DFT results

At the HSE06 level, the H-Zr pair (H_i–Zr_Al) in aluminium nitride (AlN) (ground-state configuration in each charge state) (remark: not checked against measurements) shows a lowest eigenvalue of the elastic dipole tensor in charge state 0 (positive for lattice expansion) of 13.2 eV, an intermediate principal elastic dipole component, charge 0 (sign convention: positive = expansive) of 13.9 eV and a maximum eigenvalue of the elastic dipole tensor P_ij for q = 0 (positive = expansive) of 18.0 eV.
According to RPBE, In on Al's site next to a vacancy of Al in Al (space group Fm-3m) (in the lowest form on its migration path) (remark: the same calculation in PBEsol missed its lab check) has a lowest principal elastic dipole moment (positive sign: defect expands the lattice) of 1.2 eV, an intermediate eigenvalue of the elastic dipole tensor (positive for lattice expansion) of 3.2 eV and a maximum eigenvalue of the elastic dipole tensor P_ij (positive = expansive) of 3.4 eV.
According to r²SCAN, a vacancy of O next to a vacancy of O in Si2N2O (space group Cmc21) (in its lowest form at each charge) (remark: not checked against measurements) has an algebraically smallest eigenvalue of P_ij, the elastic dipole tensor, in the +2 charge state with E_F at the valence-band edge (positive if the crystal expands) of -23.2 eV, an intermediate principal component of the defect elastic dipole in charge state +2, Fermi energy at the valence-band maximum, positive for a defect that expands the host of -1.6 eV and an elastic dipole tensor, max. principal value (q = +2, E_F at VBM, > 0 for expansion) of 1.6 eV.
According to HSE06, a Zn-for-Ga substitution in monoclinic gallia (ground-state configuration in each charge state) (remark: not checked against measurements) has an algebraically smallest eigenvalue of P_ij, the elastic dipole tensor, in the -1 charge state with E_F at the valence-band edge (positive if the crystal expands) of 4.4 eV, an intermediate principal component of the defect elastic dipole in charge state -1, Fermi energy at the valence-band maximum, positive for a defect that expands the host of 4.6 eV and an elastic dipole tensor, max. principal value (q = -1, E_F at VBM, > 0 for expansion) of 5.4 eV.